| Crystal | Symmetry | System | Method | Remark | Result |
|---|---|---|---|---|---|
| gaseous NbHCpCl(CO)3 | - | - | ωB97X-D3(BJ) | - | permanent dipole moment 5.11 D |
| TaN (tantalum nitride) | P-6m2, No. 187 | Ni_Ta | PBEsol on r2SCAN geometries | not checked against measurements | dissolution energy of Ni with elemental bulk Ni and Ta as reference states 3.43 eV |
| gaseous tetramethoxotin (Sn(OMe)4) | - | O atom (bonded to C and Sn; one of 4 alike), isolated molecular species | RPBE ΔSCF on r2SCAN+rVV10 geometries | - | O 1s XPS binding energy on the vacuum scale with single-line experimental calibration 537.26 eV; oxygen 1s core-electron binding energy shift (ΔCEBE) from O bonded to 2 H in gaseous H2O -2.64 eV |
| O-precovered Ru(0001) (0.25 ML, hcp sites, 2×2) | - | Br atom (bonded to Hf) of intact adsorbed HfBr4, surface coverage 0.99 nm⁻² | r2SCAN+rVV10 | partly dissociated, with a bond stretched by over 18%; a bond of the surface opens | Br-Hf bond distance 2.49 Å; height along the surface normal, measured from the adsorbate-free slab's topmost heavy atom 3.8 Å |
| amorphous HfO2 with 6.7 OH/nm² | - | reaction [C2H3O2]* + HfCp2Me2 → Me* + [C2H3O2]Hf(C5H5)2Me* (HfCp2Me2 = bis(cyclopentadienyl)dimethylhafnium) at a full inhibitor layer of acetic acid (bound by AcOH + OH* → C2H3O2* + H2O; 6.7 per nm²), surface cell area 1.19 nm², p = 10 Pa | transition-state theory on ωB97M-V//r2SCAN+rVV10 | not checked against measurements; from a constrained structure, not a true saddle; one patch of a glass that a learned potential made; with estimated vibrations | kB T² d ln k/dT for the reaction from the adsorbed state at 250 °C 1.85 eV; base-10 logarithm of the unimolecular rate constant from the adsorbed state in s⁻¹ at 250 °C -6.6; lg(k_rev/s⁻¹), T = 250 °C 11.8; log10 of the one-way (forward) rate per site in s⁻¹ at 250 °C, with no reverse reaction -12.2 |
| bixbyite yttrium oxide | - | Si_Y, charge +1, C2 symmetry, local vibrational mode: the 2nd highest of 4 | r2SCAN | its lab check passed, but had no case like this | vibrational frequency in the harmonic approximation 772 1/cm; harmonic wavenumber for ²⁸Si → ³⁰Si isotopic substitution at the Si atom of the defect 765 1/cm |
| gas-phase reaction AsH2(OEt) → AsH3 + MeCHO | - | - | transition-state theory on PBE0-D3(BJ) | not checked against measurements | decadic logarithm of k∞ in s⁻¹ at a temperature of 200 °C -16.7; decadic logarithm of k∞ in s⁻¹ at a temperature of 300 °C -11.4; decadic logarithm of k∞ in s⁻¹ at a temperature of 400 °C -7.7 |
| surface reaction PH3_ads → PH2_ads + H_ads on RhAl(110), Al/Rh termination | - | - | optB88-vdW//rev-vdW-DF2 | the same calculation in rev-vdW-DF2 missed its lab check; the saddle is mainly another motion than the bond's breaking | intrinsic activation energy of the surface step, from the adsorbed reactant 0.19 eV; ETS relative to the gas-phase reactant -1.34 eV |
| free pair of neutral chromium and arsenic atoms | - | pair potential normalized to the Coulomb repulsion of the bare nuclei, lowest electronic state obtained | scalar-relativistic r2SCAN | not checked against measurements | screening function at r = 2 Å -0.000249; screening function at r = 2.2 Å -0.000381 |
| a-InGaZnO4 model prepared by cooling at 3 K/ps | - | In atom (bonded to 5 O; to 6 O without the defect; 2.57 Å from the defect) at an O vacancy holding two H (charge +2; as one H on metal and a hydroxyl; the missing O was bonded to 1 In, 1 Ga and 2 Zn; nearest metals Ga at 1.9 Å, Zn at 2.1 Å, Zn at 2.5 Å, In at 2.6 Å and Ga at 3.5 Å) | LAK on r2SCAN geometries | such values missed their lab check, which had only other elements; a learned potential made the glass; includes a lasting rearrangement of the glass | indium-115 quadrupolar coupling C_Q -432 MHz |
| Al2O3(0001) (α phase, bare surface) | - | etch step CF4(g) → CF2 (on 1 O) + 2 F (each on 1 Al) (CF4 breaking its C-F bond), 1.37 nm² surface cell | transition-state theory on rev-vdW-DF2//r2SCAN+rVV10 | not checked against measurements | lg(r/s⁻¹) per free surface site at 25 °C, starting from the gas at a pressure of 1 Torr -20.9; lg(r/s⁻¹) per free surface site at 250 °C, starting from the gas at a pressure of 1 Torr -11.0; lg(r/s⁻¹) per free surface site at 600 °C, starting from the gas at a pressure of 1 Torr -5.6; log10 of the unimolecular rate constant in s⁻¹ at 25 °C, adsorbed state to transition state -14.7; log10 of the unimolecular rate constant in s⁻¹ at 250 °C, adsorbed state to transition state -3.1; log10 of the unimolecular rate constant in s⁻¹ at 600 °C, adsorbed state to transition state 3.1 |
| a single W adatom on W(110) with Si in a quarter of its top layer | - | - | transition-state theory on PBEsol with r2SCAN+rVV10's prefactor | not checked against measurements; the added element's arrangement is assumed | Γ_hop per path in the easiest direction at 25 °C 1.6e-11 s⁻¹; Γ_hop per path in the easiest direction at 100 °C 7.8e-07 s⁻¹; Γ_hop per path in the easiest direction at 250 °C 0.17 s⁻¹; Γ_hop per path in the easiest direction at 400 °C 160 s⁻¹ |